Computed values

With r2SCAN with HSE06 band edges, we obtain for Si on N's site in Sr2CrN3 in P-1 (site 2i at 0.31 0.92 0.49) a FWHM at 300 K of the luminescence from hole capture by a centre of charge -1 of 0.37 eV.
With r2SCAN with HSE06 band edges, we obtain for Al on Mg's site in normal spinel Mg2TiO4 in Fd-3m (remark: further charges may be stable) a FWHM at 300 K of the luminescence from hole capture by a centre of charge 0 of 0.43 eV.
With r2SCAN with HSE06 band edges, we obtain for Sr_Sn in Sr₆SnO₈ in Fm-3m (remark: further charges may be stable) an emission linewidth at 300 K for electron capture by the -1 charge state of 0.51 eV.
Calculations on Cr_Zn in CdZnSe₂ in P3m1 with r2SCAN+rVV10 with HSE06 band edges yield an emission linewidth at 300 K for electron capture by the +1 charge state of 0.29 eV.
Calculations on Ho_Al in Al₄C₂SeS in I-4 with r2SCAN with HSE06 band edges yield an emission linewidth at 300 K for electron capture by the +1 charge state of 0.40 eV.
With r2SCAN with HSE06 band edges, we obtain for Geᵢ in TiGeO₄ in Cmmm (remark: further charges may be stable) a FWHM at 300 K of the luminescence from hole capture by a centre of charge +3 of 0.56 eV.
With r2SCAN with HSE06 band edges, we obtain for Si on V's site in LiVO2(TeO3) in P212121 an emission linewidth at 300 K for electron capture by the 0 charge state of 0.71 eV.
Calculations on Ga on Y's site in Y3GaS6 in Cmc21 (site 8b at 0.18 0.4 0.09) with r2SCAN with HSE06 band edges yield a FWHM at 300 K of the luminescence from hole capture by a centre of charge -1 of 0.45 eV.